Calculated properties

With transition-state theory on optB88-vdW//r2SCAN+rVV10, we obtain for bis(cyclopentadienyl)ruthenium adsorbed on a full inhibitor layer of butylphosphonic acid (bound by BuPO3H2 + OH* → PC4H10O3* + H2O; 3.4 per nm²) on amorphous SiO2 with 4.1 OH per nm² (1.45 nm² cell) (remark: not checked against measurements; one patch of a glass that a learned potential made; the slab has a lower form; with estimated vibrations) an Arrhenius activation energy E_a,des for desorption of the intact molecule, T = 250 °C of 0.92 eV, a 150 °C rate constant for desorption as the intact molecule, as log10(k/s⁻¹) of 5.4, a 250 °C rate constant for desorption as the intact molecule, as log10(k/s⁻¹) of 7.5 and a 350 °C rate constant for desorption as the intact molecule, as log10(k/s⁻¹) of 8.9. With ωB97X-D3(BJ), we obtain for gaseous GeH2Cl2⁺ (doublet, cation of: dichlorogermane) a ZPE correction of 0.507 eV, a lowest normal-mode frequency (harmonic) of 217 cm^-1 and a highest harmonic vibrational frequency of 2323 cm^-1. With r2SCAN+rVV10//rev-vdW-DF2, we obtain for the (103) surface of VAl3 in I4/mmm (outer planes as cut: Al/V/Al/Al at depths of 0.0/0.6/1.1/1.7 Å, axes: 3.8 × 3.8 × 8.3 Å) (remark: not checked against measurements) a surface energy σ (at mid-range chemical potentials) of 2.53 J m-2. Calculations on hexagonal In2Sr in P63/mmc, No. 194 (at the r2SCAN equilibrium geometry) with r2SCAN + spin-orbit coupling yield a ρλ along the a axis at constant λ of 90.0 ×10⁻¹⁶ Ω m², a c-axis ρ₀λ figure of merit in the constant-mean-free-path approximation of 213 ×10⁻¹⁶ Ω m² and a resistivity-mean free path product ρλ in the constant-λ approximation (from the orientationally averaged conductivity) of 111 ×10⁻¹⁶ Ω m². With HSE06, we obtain for the point defect Si_P in zinc-blende InP in F-43m, No. 216 (remark: a further charge may be stable; not checked against measurements) a maximum stable charge state, q_max of 0.00 e and a lowest thermodynamically stable charge state of -1 e. With HSE06, we obtain for the H_i–C_N pair in β-N4Si3 in P63/m, No. 176 (charge -1, spin 1/2, on the N site with 3 Si at a mean 1.74 Å, about Cs symmetry, nucleus: Si with 4 N at 1.73 to 1.84 Å, with the most spin, mean of 2 alike) (remark: this charge is never the stable one; the isotropic part lacks core polarization) a ²⁹Si a_iso of -50.5 MHz and a ²⁹Si dipolar hyperfine coupling T (A∥ = a_iso + 2T) of -20.6 MHz. With r2SCAN+rVV10, we obtain for the reaction Ru(tmm)(CO)3 → C7H5O3Ru* + H* (by C-H scission, and then H2O leaves to the gas; Ru(tmm)(CO)3 = tricarbonyl(trimethylenemethane)ruthenium) at a full inhibitor layer of acetylacetone (enol) (bound by Hacac + OH* → C5H7O2* + H2O; 2.8 per nm²), less one molecule per cell, on model of the native oxide film on cobalt, wurtzite CoO(0001) with bridging OH at a surface density of 5.7 nm⁻² (1.40 nm² surface unit cell) (remark: not checked against measurements; an unconfirmed saddle; other bonds change too) an E_TS relative to the separated reactants of 0.09 eV, an activation barrier relative to the adsorbed state of 0.80 eV and a TS energy on the inhibited surface relative to that on the uninhibited surface, each at its best site of -0.14 eV. Calculations on the formation of Al(N(CH3)2)* and acac* from Al(N(CH3)2)(acac)* on the Al/Ni-terminated (110) facet of NiAl (acac: acetylacetonate) with harmonic transition-state theory on RPBE//rev-vdW-DF2 yield a log10 k_fwd (s⁻¹) at 200 °C of -4.3, a log10 k_fwd (s⁻¹) at 300 °C of -1.0, a log10 k_fwd (s⁻¹) at 400 °C of 1.4 and a log10 of the reverse rate coefficient in s⁻¹ per surface site at 300 °C, for unit coverages of the reacting species of 7.1. With r2SCAN+rVV10//rev-vdW-DF2, we obtain for the (012) surface of Rh2Si in Pnma (outer planes as cut: Si/Rh/Rh/Rh2 at depths of 0.0/0.2/0.3/0.9 Å, axes: 5.5 × 3.9 × 7.4 Å) (remark: not checked against measurements) a surface energy σ of 2.62 J m-2. With PBEsol, we obtain for Al0.75Sc0.25N (wurtzite), La content 8.33% of cation sites ((0001) film, biaxial strain ε = +1%, one Al32Sc12La4N48 quasirandom cell, lowest-lying unconstrained +P to −P path found, 48 f.u.) (remark: not checked against measurements) a ΔE_sw (switching barrier) of 53.0 meV per formula unit. With ωB97M-V/C-PCM//B3LYP-D4, we obtain for Si–O bond scission in Si(CH3)(OH)2-OSi(OH)3, a molecular model of low-k organosilicate glass, via acidic hydrolysis with H3O⁺ in water (3 added explicit waters, c(etchant) = 1 mol/L, along the associative path) (remark: this method missed its lab check; the change with temperature is unreliable; probably too high, as the hydronium must stay beside the bond) a lg(k/s⁻¹) per bond from Eyring theory at 80 °C and c(etchant) = 1 mol/L of -3.5 and a lg(k/s⁻¹) per bond from Eyring theory at 160 °C and c(etchant) = 1 mol/L of -2.4. Calculations on the removal of one fluorine atom from an isolated WH2F molecule to leave WH2 with r2SCAN-D4//ωB97X-D3(BJ) (remark: not checked against measurements) yield a bond strength (BDE, 0 K) of 5.86 eV. Calculations on gaseous FeF(CO)⁻ (triplet, anion of: carbonylfluoroiron) with ωB97X-D3(BJ) yield a ZPE correction of 0.259 eV, a lowest normal-mode frequency (harmonic) of 95 cm^-1 and a highest harmonic vibrational frequency of 1890 cm^-1. Calculations on the point defect Pd_i in trigonal Al3Pd2 in P-3m1, No. 164 with PBEsol + transition-state theory with r2SCAN vibrations (remark: the same calculation in r2SCAN missed its lab check on diffusion in compounds; a lower path may exist) yield a log₁₀ of the defect's own diffusivity parallel to c (cm²/s, not multiplied by defect concentration) at 300 °C of -40.2. Calculations on the ligand transfer F* + SiCl4 → Cl* + SiFCl3, which hands Cl to a top Hf atom (originally bonded to 6 F) on HfF4(100) (surface unit cell of 1.52 nm²) with r2SCAN+rVV10 (remark: not checked against measurements) yield a ΔE_ads before reaction (negative if bound) of -0.60 eV, a ΔE (separated reactants → separated products) of -0.30 eV, an energy of reaction from the isolated reactants to the adsorbed products, without desorption of -0.73 eV and a desorption energy (E_des) of the gas-phase product of 0.42 eV. With RPBE + transition-state theory with r2SCAN vibrations, we obtain for the Si adatom on the Si-terminated (10-10) surface of C40 NbSi2 (top atoms rearranged into the most stable geometry found in the bulk-terminated surface cell) (remark: the same calculation in r2SCAN missed its lab check on pure metals' adatoms) a log₁₀(D_∥ / cm² s⁻¹) of the defect at 300 °C, parallel to [010] of -9.4, a log10(δD_s / cm³ s⁻¹) at 100 °C along [010], stoichiometric crystal of -23.2, a log10(δD_s / cm³ s⁻¹) at 300 °C along [010], stoichiometric crystal of -18.2 and a log10(δD_s / cm³ s⁻¹) at 400 °C along [010], stoichiometric crystal of -16.9. Calculations on Ru diffusing by the vacancy mechanism in cubic CZr in Fm-3m, No. 225 (occupying the C lattice site, associated with a missing C atom) with RPBE on r2SCAN geometries (remark: not checked against measurements; activation energies built on it missed their lab check) yield a migration barrier in all three dimensions of 2.11 eV and a peak energy of the highest impurity–vacancy exchange step, measured from the most strongly bound impurity–vacancy pair of 0.22 eV. With HSE06, we obtain for the point defect Si_i in baddeleyite-type HfO2 (using elemental reference phases for the atomic chemical potentials) (remark: a lower state may be missing; not checked against measurements) a defect formation energy at mid-gap of 1.26 eV, a defect charge state q (E_F at midgap) of 4 e, a ΔE_f(q = +4) with the Fermi energy at the VBM of -10.11 eV, a ΔE_f(q = +2) with the Fermi energy at the VBM of -3.50 eV and a ΔE_f(q = 0) with the Fermi energy at the VBM of 5.80 eV. Calculations on Co_5 adsorbed on the (2×2) O(hcp)/Ru(0001) surface at 0.25 ML O coverage (lowest-energy structure lying parallel to the surface) with r2SCAN+rVV10 (remark: the slab's magnetism may be an artefact) yield a shortest intracluster Co–Co distance of 2.30 angstrom, a shortest bond length to surface O of 1.96 angstrom, a cluster net charge from Bader analysis of 1.37 e, a μ_spin(cluster), Hirshfeld of 10.2 μB and an energy to detach the cluster from the support with its shape held frozen (positive if bound) of 10.45 eV. With PBEsol at r2SCAN's lattice, we obtain for the point defect P_Ga in β-Ga2O3 in C2/m, No. 12 (charge +2, at a 4-fold site of Ga, Cs symmetry, local vibrational mode: the 2nd highest of 4) (remark: its lab check passed, but had no case like this) a harmonic wavenumber of 944 cm^-1. Calculations on the conversion of [Hf(OH)4(H2O)2] to [Hf(C3H4O3)(OH)2(H2O)3] in water with uptake of C3H6O3 and release of H2O (ligand, in any protonation state: L-lactate) with r2SCAN-D4/SMD//B3LYP-D4 with no outer waters (remark: not checked against measurements, and ωB97M-V/SMD's mean absolute error on binding constants is 8.1 log units) yield a log_10 K (25 °C) of 4.9. Calculations on (N, F) co-doped rutile TiO2 with 1 N and 1 F on O sites in 8 formula units (most stable configuration found, fully relaxed cell, monoclinic Cm, parent rutile axes with a ≤ b, monodomain, constant strain, T = 0 K) with r2SCAN+rVV10 with PBEsol's Born charges and ε∞ (remark: this method missed its lab check; undoped rutile TiO2 comes out much too soft) yield a smallest principal component of the static permittivity tensor of 87.7, a middle eigenvalue of ε_static of 111 and a largest eigenvalue of the static dielectric tensor of 164. Calculations on an In atom (neighbours O at 2.08, 2.15, 2.20, 2.24 and 2.26 Å; H at 1.84 Å; nearest metal Zn at 2.94 Å; 1.84 Å from the defect) at interstitial H (charge -1; as H on metal; nearest metals In at 1.8 Å, Zn at 1.9 Å, Zn at 1.9 Å, Zn at 2.3 Å and Ga at 3.2 Å) in amorphous In-Ga-Zn oxide (In:Ga:Zn = 2:1:1) with LAK on r2SCAN geometries (remark: such values missed their lab check, which had only other elements; a learned potential made the glass; usually not the lowest form at this charge) yield a C_Q (e²qQ/h) of ¹¹⁵In of 215 MHz and an electric-field-gradient (EFG) asymmetry η of 0.28. Calculations on an In atom (bonded to 5 O and 1 H; to 6 O without the defect; 2.22 Å from the defect) at an O vacancy holding one H (charge +1; as H on metal; the missing O was bonded to 3 In and 1 Ga; nearest metals Ga at 1.8 Å, In at 2.2 Å, In at 2.3 Å, In at 2.3 Å and In at 3.4 Å) in amorphous InGaZnO_x (In/Ga/Zn molar ratio 5/1/3) with HSE06 on r2SCAN geometries (remark: such values missed their lab check, which had only other elements; a learned potential made the glass) yield a C_Q (e²qQ/h) of ¹¹⁵In of 276 MHz. Calculations on the conversion of [MoOF3(HF)(H2O)] to [MoF5(H2O)] in water with uptake of HF and release of H2O with ωB97M-V/C-PCM//B3LYP-D4 with no outer waters (remark: not checked against measurements, and ωB97M-V/SMD's mean absolute error on binding constants is 8.1 log units) yield a log_10 K (25 °C) of -6.3. Calculations on the point defect B_i in orthorhombic O3PbZr with DD-RSH-CAM (remark: this charge state isn't settled) yield a nearest-neighbour B–O distance, charge state +3 of 1.36 angstrom, a nearest-neighbour B–O distance, charge state +1 of 1.46 angstrom and a nearest-neighbour B–O distance, charge state -1 of 1.44 angstrom. Calculations on the reaction Si2H6(g) → Si2H5* + H* (dissociative adsorption) at two neighbouring rebonded atoms at a step's foot (bare Si and bare Si) on Si(001)-(2×1) with SB steps having rebonded edges and H passivation away from the reaction site (surface cell area 4.73 nm²) with HSE06-D3(BJ)//r2SCAN+rVV10 (remark: r2SCAN+rVV10 missed its lab check on barriers) yield an E_a from the adsorbed state of 0.06 eV, an E_TS relative to separated reactants of -0.56 eV, a reverse barrier of 2.25 eV and an overall activation energy, largest rise from any state to a later one of 0.06 eV. With r²SCAN, we obtain for an O atom (bonded to 1 Ga and 2 Zn; to 2 Ga and 2 Zn without the defect; 2.67 Å from the defect) at an O vacancy (charge +2; the missing O was bonded to 1 In, 2 Ga and 1 Zn; nearest metals In at 2.3 Å, Zn at 2.3 Å, Ga at 2.4 Å, Ga at 2.7 Å and Ga at 2.9 Å) in amorphous InGaZnO4 (remark: not checked against measurements; a learned potential made the glass; includes a lasting rearrangement of the glass; without the cell's charged background, about 0.2 eV higher per unit of positive charge; with the core hole its sign may differ) a ΔE_B(O 1s, initial state) with respect to the pristine-film O average of -0.18 eV and an initial-state O 1s core-level binding energy shift relative to the same atom in the defect-free structure of -0.25 eV. With r2SCAN on r2SCAN+rVV10 geometries, we obtain for a C atom (bonded to H, O and 2 C) of intact adsorbed iPrOH on clean Ge(100)-p(2×2) surface with asymmetric dimers (adsorbate coverage of 0.78 per nm²) a Bader atomic charge q(C) in the electronic ground state of 0.39 e. Calculations on the reaction MoF6 → MoF5* + F* on bare Cu(100) (1.01 nm² cell) with optB88-vdW//r2SCAN+rVV10 (remark: not checked against measurements) yield a ΔE_rxn (separated reactants → adsorbed products) of -0.56 eV. With ωB97M-V/C-PCM//B3LYP-D4, we obtain for the wet-etch step in which aqueous F⁻ with NH4⁺ cleaves the Si-Si bond of SiH(SiH3)2-SiH3 (cluster model of Si) (3 additional explicit water molecules, 1 M preassociated etchant, associative pathway) (remark: this method missed its lab check) a Gibbs energy change ΔG for forming the prereaction complex from the separated reactants at 25 °C of 32.4 kJ mol⁻¹, a G(TS1) − G(separated reactants) for Si–F formation at 25 °C of 71.0 kJ mol⁻¹, a free energy of intermediate 1 (adduct) at 25 °C with respect to the separated reactants of 61.1 kJ mol⁻¹, a Gibbs energy of the second transition state relative to the separated reactants (Si-O forms and Si-Si breaks, 25 °C) of 119.5 kJ/mol, a Gibbs energy of the 2nd intermediate with respect to the infinitely separated reactants at 25 °C (bond ruptured, new group attached to the centre) of 113.0 kJ mol⁻¹ and a free energy of the third activated complex (H transfer) relative to the sum of the individual reactant free energies at 25 °C of 112.7 kJ mol⁻¹. Calculations on cubic AgLi2Sn in F-43m, No. 216 (at the r2SCAN equilibrium geometry) with r2SCAN + Boltzmann transport with a constant mean free path (remark: not checked against measurements) yield a transverse ordinary magnetoresistance Δρ/ρ_0 (three-axis mean, B × mean free path = 100 T·nm) of 0.64 %, a transverse ordinary magnetoresistance Δρ/ρ_0 (three-axis mean, B × mean free path = 1000 T·nm) of 22 %, a longitudinal orbital magnetoresistance Δρ/ρ at Bℓ = 100 T nm, averaged over three axes of 0.58 % and a longitudinal orbital magnetoresistance Δρ/ρ at Bℓ = 1000 T nm, averaged over three axes of 17 %.